amorphous SiO2 with a free OH density of 1.4 nm⁻², etch step (*O)SiF3 + HF(g) + H2O(g) → *OH + H2O(g) + SiF4(g) (HF breaking the last Si-O back bond, with H2O as the proton's relay; once the site has reacted with 2 HF), at the Si that starts bonded to F at 1.56, F at 1.57, F at 1.58 and O at 1.59 Å, whose 1.59 Å bond breaks, 1.45 nm² cell; HSE06-D3(BJ)//r²SCAN+rVV10 with a ωB97M-V cluster correction (remark: not checked against measurements; one patch of a glass that a learned potential made; one site of one small amorphous model; the surface is metastable, as it has a lower form); co-adsorption energy of the two reactant molecules (negative if bound) -1.20 eV; energy of the separated products relative to the separated reactants 0.04 eV; reaction energy from separated reactants to adsorbed products -1.09 eV; desorption energy E_des of both gas-phase products 1.14 eV
β-Si3N4(0001) with NH2 and NH coverages of 6.0 and 6.0 nm⁻², etch step (*N)2(*NH)SiF + HF(g) + MeOH(g) → (*N)2SiF2···*NH2 + CH3OH(g) (HF adding across the Si-N back bond (to *NH), with MeOH as the proton's relay), 1.50 nm² cell; HSE06-D3(BJ)//r²SCAN+rVV10 (remark: not checked against measurements); co-adsorption energy of the two reactant molecules (negative if bound) -1.41 eV; energy of the separated products relative to the separated reactants 0.24 eV; reaction energy from separated reactants to adsorbed products -0.39 eV; desorption energy E_des of the volatile product 0.63 eV